Simulation summary

Cu (Fm-3m), Co-Ti pair (Co on Cu's site and Ti on Cu's site), 108-site supercell | r2SCAN | Co–Ti interatomic distance (most energetically favourable geometry identified) 2.48 angstrom